Calculated properties

* tetragonal strontium sulfide SrS2 (101) surface (I4/mcm), terminated by half a plane of Sr over S, from the bulk band edges: HSE06 hybrid DFT ionization potential 4.0 eV